DFT results

formula & symmetry & functional & calculated band gap [eV] \\
\hline
tetragonal Ir2ZnGa2 & I4/mmm & PBEsol & 0.00 \\